HfPdAuAl (F-43m) was studied in MACE-MPA-0 (machine-learned potential), where its isotropic aggregate VP equals 3.749 km/s, its transverse wave speed cT in a polycrystalline solid equals 1.286 km/s and its Debye temperature from elastic constants equals 168.4 K.